DFT results

Calculations on neutral titanium on the indium site in Hf2TiInN (P4/mmm) (30-atom cell, from the pure elements) with DFT (r2SCAN) yield an energy of formation of -0.06 eV. With r2SCAN+rVV10, we obtain for a neutral vacant cobalt site (site 1 of 3) in Co5PdNi6 (Cmmm) (36-atom cell, from the pure elements) (remark: doubtful: it includes the strain energy of another functional's geometry) an energy of formation of 2.07 eV. With DFT (PBEsol), we obtain for cerium sesquisulfide (Ce2S3) (Pnma) a formation energy from the elements of -2.05 eV/atom. In the lab, Ce2S3 (phase not stated) shows a formation enthalpy of -298.7 kcal/mol (298 K). With hybrid DFT (HSE06), we obtain for the (11-20) surface of MgLa2MnO6 (R-3) (11.0 Å film) an E_vac − E_CBM of 3.75 eV. With BEEF-vdW, we obtain for neutral copper on the palladium site (next to 6 Cu and 6 Pd) in Pd5Cu4 (I4/mmm) (27-atom cell, Cu-rich) (remark: doubtful: it includes the strain energy of another functional's geometry) an energy of formation of -0.43 eV. With hybrid DFT (HSE06), we obtain for a (111) film of Ag3ZnIn8 (about 11 Å thick, with Ga for the outermost In) a DOS within ~0.2 eV of EF of 0.355 states/eV per atom. Calculations on a nanosheet of TaTe3 (P2_1/m) (2 layers) with TASK yield a work function of 4.25 eV. Calculations on aluminum substituting for gallium in Ta2MoGa (P4/mmm) (1 in 8) with PET-MAD-S 1.6 (machine-learned potential) yield an energy of substitution of 0.04 eV. Calculations on a neutral vacant indium site (site 2 of 8) in In8As3Sb5 (R3m) (48-atom cell) with hybrid DFT (HSE06) (remark: doubtful) yield a total spin moment ms of the cell of 1.001 Bohr magnetons. With DFT (PBEsol), we obtain for the (100) surface of Al2O3 (Cmc21) (9.7 Å film) a surface energy σ of 1.70 J/m2. Experimentally, Al2O3 (phase not stated) has a mean surface energy of 0.905 J/m² (polycrystal). With hybrid DFT (HSE06), we obtain for lanthanum substituting for strontium (next to 3 Au and 4 Cu) in Sr2AuCu (P2_1/m) (1 in 16) an energy of substitution of -0.02 eV. Calculations on tantalum substituting for niobium (site 3 of 3) in Nb7Au (P4/mmm) (1 in 28) with rev-vdW-DF2 yield a DOS within ~0.4 eV of EF of 0.897 states/eV per atom.